* Al2NP [P-4m2]: r2SCAN (remark: without LO-TO splitting) highest Γ-point phonon frequency 530 cm^-1